Computed values

compound; space group; theory; real part of the dielectric function at 633 nm; imaginary part of the relative permittivity at 633 nm
La₈RuAg₂; #12; DFT-r2SCAN; -8.5; 20
K₂Po₅; #12; r²SCAN+rVV10; 6.4; 16
Ni₄IrPt₄; #139; DFT-r2SCAN; -18; 29
SrPtZnGe₂; #119; DFT-r2SCAN; 5.4; 12